DFT results

MnInO3 [P-1] | r²SCAN+U | hole mass (at 21° from the normal to the ac plane): 1.6 m_e | hole mass (at 17° from [11−1]): 4.4 m_e | hole mass (at 10° from [101]): 7.0 m_e